Simulation summary

[HSE06 hybrid DFT] interstitial H near the interface of Si₀.₅Ge₀.₅ strained to Si(001), 4.1 Å into the Si from interface 1, bonded to 2 Si at charge +1, bonded to 1 Si at charge -1 (remark: one site in one model; this method missed its lab check): defect transition level (+1/-1) above EV of Si₀.₅Ge₀.₅ = 0.27 eV, trap depth below the Si₀.₅Ge₀.₅ conduction band edge, +1/-1 transition = 0.47 eV, ε(+1/-1) − E_VBM, Si = 0.78 eV, trap level depth Ec − Et for the +1/-1 transition, relative to Ec of silicon = 0.35 eV
[HISS] O vacancy near the interface of SiO₂ on Si-strained Si₀.₅Ge₀.₅(001), 2.7 Å into the amorphous SiO2 from interface 1, at a site bonded to 2 Si (remark: one site in one model; one charge is only metastable; not converged with the cell's size; the same calculation in HSE06 missed its lab check): defect transition level (+2/+1) above EV of Si₀.₅Ge₀.₅ = -0.76 eV, defect transition level (+2/0) above EV of Si₀.₅Ge₀.₅ = -1.98 eV